r²SCAN run on N on O's site in amorphous InGaZnO4, charge -1, as a nitride ion, with N bonded to Zn at 1.92 Å, In at 2.04 Å, In at 2.12 Å, In at 2.15 Å (remark: a learned potential made the glass) finished: largest harmonic vibrational wavenumber with only the defect atoms free to move = 718 cm^-1, net Bader charge of that nitrogen atom = -1.54 e
r²SCAN run on F on O's site in amorphous In-Zn oxide (In:Zn = 5:1), charge -1, as a fluoride ion, with two electrons trapped near it, with F bonded to In at 2.12 Å, In at 2.30 Å, In at 2.65 Å (remark: a learned potential made the glass; in a larger cell the conduction band may take its electrons) finished: largest harmonic vibrational wavenumber with only the defect atoms free to move = 407 cm^-1, net Bader charge of that fluorine atom = -0.82 e
r²SCAN run on fluorine substituting for oxygen in amorphous indium gallium zinc oxide (In:Ga:Zn = 5:1:3), charge +1, as a fluoride ion, with F bonded to Zn at 2.01 Å, Zn at 2.24 Å, In at 2.33 Å, In at 2.43 Å (remark: a learned potential made the glass) finished: largest harmonic vibrational wavenumber with only the defect atoms free to move = 366 cm^-1, net Bader charge of that fluorine atom = -0.81 e
r²SCAN run on fluorine substituting for oxygen in amorphous indium gallium zinc oxide (In:Ga:Zn = 1:2:1), charge +1, as a fluoride ion, with F bonded to Ga at 2.06 Å, Zn at 2.09 Å, In at 2.21 Å (remark: a learned potential made the glass) finished: largest harmonic vibrational wavenumber with only the defect atoms free to move = 363 cm^-1, net Bader charge of that fluorine atom = -0.80 e
r²SCAN run on nitrogen substituting for oxygen in amorphous indium gallium zinc oxide (In:Ga:Zn = 2:1:1), charge state -1, nitride ion, bond lengths N–Zn 1.97 Å and N–In 2.01, 2.15 and 2.15 Å (remark: a learned potential made the glass) finished: largest harmonic vibrational wavenumber with only the defect atoms free to move = 768 cm^-1, net Bader charge of that nitrogen atom = -1.50 e
r²SCAN run on interstitial O in amorphous In-Ga-Zn oxide (In:Ga:Zn = 10:1:1), charge -2, as an oxide ion, with O bonded to Ga at 1.97 Å, In at 2.12 Å, In at 2.18 Å, In at 2.28 Å (remark: a learned potential made the glass) finished: largest harmonic vibrational wavenumber with only the defect atoms free to move = 531 cm^-1, net Bader charge of that oxygen atom = -1.31 e
r²SCAN run on fluorine substituting for oxygen in amorphous gallium zinc oxide with Ga:Zn = 1:1, charge -1, as a fluoride ion, with two electrons trapped near it, with F bonded to Ga at 1.85 Å, Zn at 2.07 Å, Zn at 2.48 Å (remark: a learned potential made the glass; in a larger cell the conduction band may take its electrons) finished: largest harmonic vibrational wavenumber with only the defect atoms free to move = 474 cm^-1, net Bader charge of that fluorine atom = -0.78 e
r²SCAN run on a-In-Ga-Zn-O (In:Ga:Zn = 5:1:6) containing an F_i defect, charge -1, as a fluoride ion, with F bonded to Zn at 1.98 Å, In at 2.14 Å, Zn at 2.29 Å (remark: a learned potential made the glass) finished: largest harmonic vibrational wavenumber with only the defect atoms free to move = 431 cm^-1, net Bader charge of that fluorine atom = -0.79 e
r²SCAN run on fluorine substituting for oxygen in amorphous indium gallium zinc oxide (In:Ga:Zn = 1:3:6), charge -1, as a fluoride ion, with two electrons trapped near it, with F bonded to Ga at 1.88 Å, Zn at 2.14 Å, Zn at 2.15 Å (remark: a learned potential made the glass; in a larger cell the conduction band may take its electrons) finished: largest harmonic vibrational wavenumber with only the defect atoms free to move = 498 cm^-1, net Bader charge of that fluorine atom = -0.80 e
r²SCAN run on nitrogen substituting for oxygen in amorphous gallium zinc oxide with Ga:Zn = 2:1, charge -1, as a nitride ion, with N bonded to Ga at 1.85 Å, Zn at 1.98 Å, Ga at 1.98 Å, Zn at 2.01 Å (remark: a learned potential made the glass) finished: largest harmonic vibrational wavenumber with only the defect atoms free to move = 711 cm^-1, net Bader charge of that nitrogen atom = -1.57 e
r²SCAN run on fluorine substituting for oxygen in amorphous indium gallium zinc oxide (In:Ga:Zn = 2:1:3), charge +1, as a fluoride ion, with F bonded to In at 2.11 Å, In at 2.42 Å, Zn at 2.42 Å, In at 2.44 Å (remark: a learned potential made the glass) finished: largest harmonic vibrational wavenumber with only the defect atoms free to move = 432 cm^-1, net Bader charge of that fluorine atom = -0.80 e
r²SCAN run on oxygen interstitial defect in a-In-Ga-O, In/Ga = 1/2, charge -2, as an oxide ion, with O bonded to Ga at 1.94 Å, Ga at 1.96 Å, In at 2.15 Å, Ga at 2.20 Å (remark: a learned potential made the glass) finished: largest harmonic vibrational wavenumber with only the defect atoms free to move = 595 cm^-1, net Bader charge of that oxygen atom = -1.34 e
r²SCAN run on a-In-Ga-Zn-O (In:Ga:Zn = 2:1:2) containing an O_i defect, charge -2, as an oxide ion, with O bonded to Zn at 2.06 Å, In at 2.09 Å, Ga at 2.11 Å, In at 2.26 Å (remark: a learned potential made the glass) finished: largest harmonic vibrational wavenumber with only the defect atoms free to move = 529 cm^-1, net Bader charge of that oxygen atom = -1.30 e
r²SCAN run on oxygen interstitial defect in a-In-Ga-O, In/Ga = 1/1, charge -2, as an oxide ion, with O bonded to Ga at 1.84 Å, Ga at 1.88 Å, In at 2.37 Å (remark: a learned potential made the glass) finished: largest harmonic vibrational wavenumber with only the defect atoms free to move = 654 cm^-1, net Bader charge of that oxygen atom = -1.30 e
r²SCAN run on interstitial Cl in amorphous In-Ga oxide (In:Ga = 1:5), charge -1, as a chloride ion, with Cl bonded to Ga at 2.38 Å, Ga at 2.56 Å (remark: a learned potential made the glass) finished: largest harmonic vibrational wavenumber with only the defect atoms free to move = 272 cm^-1, net Bader charge of that chlorine atom = -0.66 e
r²SCAN run on fluorine interstitial defect in a-In-Zn-O, In/Zn = 1/3, charge -1, as a fluoride ion, with F bonded to Zn at 2.04 Å, In at 2.31 Å, Zn at 2.36 Å (remark: a learned potential made the glass) finished: largest harmonic vibrational wavenumber with only the defect atoms free to move = 335 cm^-1, net Bader charge of that fluorine atom = -0.81 e